Calculated properties

1. B2 RuAl, palladium atom occupying an aluminum lattice site (PdAl): r²SCAN (remark: not checked against measurements) principal value of the isotropic elastic dipole tensor, P (positive = expansive) 3.7 eV
2. Si, zinc interstitial (Znᵢ), at the global minimum of its migration energy profile: r²SCAN (remark: this method missed its lab check) isotropic elastic dipole in charge state 0 (positive for lattice expansion) 5.6 eV
3. Pt, aluminum substitutional (AlPt): RPBE (remark: the same calculation in PBEsol missed its lab check) principal value of the isotropic elastic dipole tensor, P (positive = expansive) -2.9 eV
4. 3C-SiC in F-43m, O on C's site, in its lowest form at each charge: r²SCAN (remark: not checked against measurements) isotropic elastic dipole in charge state +2 with the Fermi level at the VBM (positive for lattice expansion) -1.8 eV
5. zinc-blende SiGe in #216, chromium atom occupying a silicon lattice site (CrSi), ordered phase of the alloy, minimum-energy defect configuration at each q: HSE (remark: not checked against measurements) isotropic elastic dipole in charge state 0 (positive for lattice expansion) 3.0 eV
6. B2 NiAl in Pm-3m, S on Ni's site: RPBE (remark: not checked against measurements) principal value of the isotropic elastic dipole tensor, P (positive = expansive) 6.8 eV
7. MgO, copper atom occupying a magnesium lattice site (CuMg), most stable geometry for each charge state: r²SCAN (remark: the supercell may bias an open shell's anisotropy; not checked against measurements) isotropic elastic dipole in charge state +1 with the Fermi level at the VBM (positive for lattice expansion) -1.0 eV
8. GaAs, silicon atom occupying an arsenic lattice site (SiAs), most stable geometry for each charge state: r²SCAN isotropic elastic dipole in charge state -1 with the Fermi level at the VBM (positive for lattice expansion) -0.5 eV
9. Ge, calcium interstitial (Caᵢ), at the global minimum of its migration energy profile: GGA-PBEsol (remark: the same calculation in r2SCAN missed its lab check) isotropic elastic dipole in charge state +2 with the Fermi level at the VBM (positive for lattice expansion) 12.4 eV
10. Al in Fm-3m, vanadium (V, which isn't a vacancy) on Al's site: r²SCAN (remark: the same calculation in PBEsol missed its lab check) principal value of the isotropic elastic dipole tensor, P (positive = expansive) -1.7 eV
11. Rh, cadmium substitutional (CdRh): GGA-PBEsol (remark: this method missed its lab check) principal value of the isotropic elastic dipole tensor, P (positive = expansive) 8.4 eV